crystal	symmetry	method	result
In2Al2AsSb3	P1	GGA-PBEsol	polycrystalline shear modulus in the Voigt-Reuss-Hill approximation 25.87 GPa; aggregate Young's modulus Y (VRH) 66.38 GPa; isotropic Poisson ratio (VRH) 0.283; empirical-model Hv 3.906 GPa; polycrystalline P-wave velocity 4.132 km/s; transverse acoustic velocity v_T in polycrystalline form 2.274 km/s
Zr4Ti2BSb2	Amm2	PET-OMat-S (machine-learned potential)	polycrystalline shear modulus in the Voigt-Reuss-Hill approximation 69.30 GPa; aggregate Young's modulus Y (VRH) 173.7 GPa; maximum zone-centre phonon frequency ω_max of the modelled cell 451.0 cm-1; alloy formation enthalpy from the P-62m parent compounds Ti6BSb2 and Zr6BSb2 -26.53 meV per atom; isotropic Poisson ratio (VRH) 0.253; polycrystalline P-wave velocity 5.560 km/s